Crystal, System, Theory, Remark, Total in-plane IR intensity per cell (both components added) [km/mol]
α-cristobalite SiO2(101) slab bearing 4.9 single silanols (≡Si-OH) per square nanometer of surface, "band of the bend of OH bonded to Hf and Si (one mode per cell) at the reacting site after the step Hf-O-H* + GaMe3 → Hf-O-GaMe2* + CH4 (earlier: HfCl4 binds at O-H and loses Cl as HCl, then H2O replaces the grafted group's Cl with OH, releasing HCl (three times)), in-plane cell area of 1.6 nm²", DFT (PBEsol), "not checked against measurements; the product may have lower forms; rough, from few k-points", 300